Computed values

compound	space group	case	functional	remark	result
wurtzite AlN	P63mc	Na on Al's site, charge +2, spin 1, about C3v symmetry, nucleus: N with 4 Al at 1.86 to 1.90 Å, 2.86 Å from the atom with the most spin, mean of 6 alike	PBEsol on HSE06 geometries	the ground state is unsure; may be spin-contaminated	isotropic ¹⁴N hyperfine coupling a 1.01 MHz; axial ¹⁴N hyperfine coupling b (A∥ = a + 2b) 1.68 MHz; quadrupole coupling eQVzz/h of ¹⁴N 0.19 MHz; net spin on the atom (in its Voronoi cell) 0.064 electrons
c-BN	-	vanadium at the B position, charge +1, spin 1/2, about D2d symmetry, nucleus: N with 3 B at 1.55 to 1.57 Å and 1 V at 1.79 Å, 1.79 Å from the atom with the most spin, mean of 4 alike	DFT-HSE06	-	isotropic ¹⁴N hyperfine coupling a -4.28 MHz; axial ¹⁴N hyperfine coupling b (A∥ = a + 2b) 1.04 MHz; quadrupole coupling eQVzz/h of ¹⁴N -1.27 MHz; field-gradient asymmetry η 0.44; net spin on the atom (in its Voronoi cell) -0.001 electrons; net s spin on the atom (in its PAW sphere) -0.002 electrons
sinoite (Si2N2O)	-	N_{O}-O_{N} pair, charge +1, spin 1/2, about C1 symmetry, nucleus: N with 3 Si at 1.69 to 1.74 Å, 2.78 Å from the atom with the most spin	DD-PBE0 on HSE06 geometries	-	isotropic ¹⁴N hyperfine coupling a 1.39 MHz; axial ¹⁴N hyperfine coupling b (A∥ = a + 2b) 1.73 MHz; quadrupole coupling eQVzz/h of ¹⁴N -2.12 MHz; net spin on the atom (in its Voronoi cell) 0.026 electrons
wurtzite GaN	P63mc	Ge on Ga's site next to Li on Ga's site, charge +1, spin 1, about C1 symmetry, nucleus: N with 3 Ga at 1.94 to 1.95 Å and 1 Li at 2.33 Å, with the most spin	DD-PBE0 on HSE06 geometries	-	isotropic ¹⁴N hyperfine coupling a 12.0 MHz; axial ¹⁴N hyperfine coupling b (A∥ = a + 2b) 16.8 MHz; quadrupole coupling eQVzz/h of ¹⁴N 3.97 MHz; net spin on the atom (in its Voronoi cell) 0.727 electrons